Task: estimate the r2SCAN meta-GGA result for cubic LiTl in Pm-3m, cubic.
Answer: G 17.6 GPa, Young's modulus 44.7 GPa, Poisson ratio 0.27, theoretical density 8.57 g/cm³, bulk modulus −V(∂P/∂V) 32.2 GPa and universal anisotropy index A^U 1.4

Task: estimate the r2SCAN meta-GGA result for PrPt2 in Fd-3m.
Answer: G 71.5 GPa, Young's modulus 187 GPa, Poisson ratio 0.31, theoretical density 14.9 g/cm³, bulk modulus −V(∂P/∂V) 165 GPa and universal anisotropy index A^U 0.16